TaWNi6 (Pmm2), (001) surface by r2SCAN meta-GGA (remark: on the second side of (001), S next to Ni, H to Ni and W) → r2SCAN dissociative adsorption energy of H2S (adjacent fragments) -2.27 eV